crystal	system	method	remark	result
elementary step Ta(N(CH$_3$)$_2$)4(NH$_3$)(ads) → Ta(N(CH$_3$)$_2$)4(NH$_2$)(ads) + H(ads) on N-terminated ε-TaN(10$\bar{1}$1)	-	rev-vdW-DF2	this method puts whole depositions too far uphill	ΔE$_{rxn}$ (species adsorbed separately) -1.63 eV
reaction SiH$_2$Cl$_2$* → SiH$_2$Cl* + Cl* on Si-terminated NbSi$_2$(10$\bar{1}$2) precovered with 7.8 CH$_3$ per nm²	in-plane cell area 1.53 nm²	r²SCAN+rVV10//rev-vdW-DF2	not checked against measurements; the surface itself rearranges; it may split as it lands; the layer rearranges into a higher form than its reference, and a lower one may exist; may include a further rebuilding of the surface	ΔE$_{rxn}$ (species adsorbed separately) -0.36 eV
pristine tetragonal SrTiO$_3$(001) with SrO termination	etch step ClF3(g) → ClF2 (on 3 Sr) + F (on 2 Sr) (ClF3 breaking its Cl-F bond), surface area of 1.21 nm² per cell	rev-vdW-DF2//r²SCAN+rVV10	not checked against measurements	reaction energy relative to the separated reactants -3.68 eV
RuF5* scission to RuF4* + F* on Al-terminated RuAl (100) precovered by 11.2 F nm⁻²	1.07 nm² surface supercell	r²SCAN+rVV10//rev-vdW-DF2	this method puts whole depositions too far uphill; the surface itself rearranges; the layer rearranges into a higher form than its reference, and a lower one may exist	ΔE$_{rxn}$ (species adsorbed separately) -1.37 eV